DFT results

Task: estimate the RPBE result for a single antimony atom on the (100) face of molybdenum (remark: the same calculation in r2SCAN+rVV10 missed its lab check on barriers; probably depends on the cell's size).
Answer: exchange-mechanism migration barrier of the adatom at the surface 1.546 eV

Task: estimate the r2SCAN+rVV10 result for a single Ru adatom on two layers of pseudomorphic Ti on Ta(110) (remark: not checked against measurements; the program warned about an electronic state; the added element's arrangement is assumed).
Answer: exchange-mechanism migration barrier of the adatom at the surface 1.075 eV